First-principles data

Within CCSD(T)//ωB97X-D3(BJ), e + PdOCl → O + PdCl+ + 2e (dissociative ionization, gas phase) (remark: not checked against measurements) is found to have a thermochemical onset at 0 K of 12.35 eV. Within PBE0-D3(BJ)//ωB97X-D3(BJ), the dissociative attachment process e + AlFI₂ → I + AlFI⁻ in the gas phase (remark: not checked against measurements) is found to have a thermochemical onset at 0 K of 1.03 eV. Within ωB97M-V//ωB97X-D3(BJ), the electron-induced ion-pair dissociation of gaseous C₅F₁₀O into CF₃⁺ and CF₃CFC(O)CF₃⁻ (parent molecule: perfluoro(3-methyl-2-butanone)) (remark: not checked against measurements) is found to have a thermochemical onset at 0 K of 9.11 eV. gas-phase dissociative attachment (e + Rh(OH)₂ → OH⁻ + Rh(OH)) was studied in r2SCAN-D4//ωB97X-D3(BJ) (remark: not checked against measurements), where its thermochemical onset at 0 K equals 1.81 eV. the gas-phase dissociative ionization e⁻ + CCl2Br2 → CClBr2 + Cl⁺ + 2 e⁻ was studied in CCSD(T)//ωB97X-D3(BJ), where its thermochemical onset at 0 K equals 15.80 eV. Within PBE0-D3(BJ)//ωB97X-D3(BJ), the gas-phase ion-pair formation e⁻ + AlCl(NMe2)2 → Al(NMe2)2⁺ + Cl⁻ + e⁻ (remark: not checked against measurements) is found to have a thermochemical onset at 0 K of 7.96 eV. the gas-phase dissociative ionization e⁻ + SiCpMe2 → SiCpMe⁺ + CH3 + 2 e⁻ was studied in B2GP-PLYP-D3(BJ)//ωB97X-D3(BJ) (remark: not checked against measurements), where its thermochemical onset at 0 K equals 9.24 eV. the gas-phase ion-pair formation e⁻ + RhCp(PF3) → RhCp⁺ + PF3⁻ + e⁻ was studied in B2GP-PLYP-D3(BJ)//ωB97X-D3(BJ) (remark: not checked against measurements; a ground state's spin is unsure), where its thermochemical onset at 0 K equals 9.06 eV.